formula & system & method & remark & reverse activation barrier from the separately adsorbed products [eV] \\
\hline
*CH3CH2OH → *CH3CHOH + *H on Mo(110) predosed with fluorine to 10.7 atoms nm⁻² & A = 1.12 nm² & rev-vdW-DF2 & this method missed its lab check on clean surfaces' barriers; the layer rearranges into a higher form than its reference, and a lower one may exist; the layer has a lower arrangement that the search missed; the barrier may be too high, as the path starts above the reactants' lowest state & 1.01 \\